First-principles data

Ir₂CaSiGe (I4mm, tetragonal), neutral Ir vacancy (V_Ir), 25-atom cell, from the pure elements by SCAN (remark: doubtful: it includes the strain energy of another functional's geometry) -> defect formation energy 2.06 eV
CoK₅SeO₂ (P4/mmm, tetragonal), neutral Se vacancy (V_Se), 36-atom cell, from the pure elements by vdW-DF-C09 (remark: doubtful: it includes the strain energy of another functional's geometry) -> defect formation energy 5.17 eV
MoWTi₂Te₈ (P6̄m2, hexagonal), neutral Ti vacancy (V_Ti), 48-atom cell, from the pure elements by r2SCAN+SOC (remark: doubtful: it includes the strain energy of another functional's geometry) -> defect formation energy 2.98 eV
Nb2W2S5Te3 (P3m1), neutral Te-on-S antisite (site 5 of 5), 36-atom cell, from the pure elements by PET-OMat-S (machine-learned potential) (remark: doubtful: it includes the strain energy of another functional's geometry) -> defect formation energy 0.95 eV
Ca2Ir3Si (R-3m), neutral Ca vacancy, 24-atom cell, from the pure elements by optB86b-vdW (remark: doubtful: it includes the strain energy of another functional's geometry) -> defect formation energy 3.24 eV
PdPt3S4 (P42/m), neutral S vacancy, 32-atom cell, from the pure elements by r²SCAN -> defect formation energy 3.81 eV
HgCd₅S₄Se₂ (P3m1, trigonal), neutral S vacancy (V_S) (site 4 of 4), 36-atom cell, from the pure elements by r2SCAN+D4 -> defect formation energy 3.17 eV
ZrCdTlF₇ (Cmcm, orthorhombic), neutral Tl antisite on the Zr site (Tl_Zr), 40-atom cell, from the pure elements by r2SCAN+rVV10 (remark: doubtful: it includes the strain energy of another functional's geometry) -> defect formation energy 12.29 eV
Al₂CuAg₂ (R3̄m, rhombohedral), neutral interstitial Cu (Cuᵢ), 35-atom cell, from the pure elements by PET-MAD-S 1.6 (machine-learned potential) (remark: doubtful: the cells may differ in a second way, such as a distortion that only some of them made, so their differences needn't come from the stated change) -> defect formation energy 0.69 eV
WTa₅ (Cmmm, orthorhombic), neutral Ta antisite on the W site (Ta_W), 24-atom cell, Ta-rich by r2SCAN+SOC (remark: doubtful: it includes the strain energy of another functional's geometry) -> defect formation energy 0.04 eV
Mo₂W₃Ta₃ (Amm2, orthorhombic), neutral Mo vacancy (V_Mo) (next to 2 Mo, 4 Ta and 2 W), 32-atom cell, from the pure elements by PET-MAD-S 1.6 (machine-learned potential) -> defect formation energy 3.47 eV
Ag3In7Sn2 (P3m1), neutral H interstitial, 36-atom cell, from the pure elements by N12 (remark: doubtful: it includes the strain energy of another functional's geometry) -> defect formation energy 1.06 eV